First-principles data

BPO4 (ATS topology) at T = 470 K and p = 1 bar, 10% SF6/N2 feed gas; PBE-D4; separation selectivity 231